Simulation summary

r²SCAN run on TaIr on β-Ga2O3(100) finished: interface energy = 1.20 J/m²
r²SCAN run on HfC on diamond(110) finished: interface energy = 5.63 J/m²
r2SCAN+rVV10 run on La2O2S(0001) (P-3m1) on top of Ca4As2O(101) (I4/mmm) finished: work of separation = 0.82 J/m², shortest distance across = 2.18 Å, interface dipole = 0.27 eV
r2SCAN+rVV10 run on TiSb2(110) (I4/mcm) on top of VN(100) (Fm-3m) finished: work of separation = 1.50 J/m², shortest distance across = 2.03 Å, contact potential = 0.86 eV
r2SCAN+rVV10 run on Pt2Si(101) (I4/mmm) on top of ZrO2(001) (P4_2/nmc) finished: shortest distance across = 1.75 Å, interface dipole = 0.86 eV
r2SCAN+rVV10 run on Ni3P(110) (I-4) on top of GaP(110) (F-43m) (remark: this method failed a lab check: work of separation) finished: work of separation = 1.52 J/m²
r²SCAN run on PtSi on Si(110), with P segregation finished: interface energy = 0.51 J/m²
r2SCAN+rVV10 run on SnO(001) (P4/nmm) on top of As2Te3(001) (C2/m) finished: work of separation = 0.33 J/m², shortest distance across = 3.22 Å, interface dipole = -0.28 eV
r2SCAN+rVV10 with HSE06 band edges run on Sm(0001) (P6_3/mmc) contact on CdTe(110) (F-43m) (remark: this method failed a lab check: a barrier's change between two metals on one substrate; 4f levels left out) finished: electron barrier = 0.15 eV, hole barrier = 1.14 eV
r2SCAN+rVV10 run on Sr3GaN3(0001) (P6_3/m) on top of HfS2(0001) (P-3m1) finished: work of separation = 0.58 J/m², shortest distance across = 3.18 Å, interface dipole = -1.68 eV
r2SCAN with HSE06 band edges run on ZrCu5 on Ge(001) (remark: this method failed its lab check) finished: electron barrier = 0.29 eV, hole barrier = 0.36 eV
r²SCAN run on amorphous Hf0.6Al0.4O1.8 on Ge (remark: a learned potential made the glass; this method failed its lab check) finished: insulator density = 6.799 g/cm³, insulator's optical permittivity = 3.499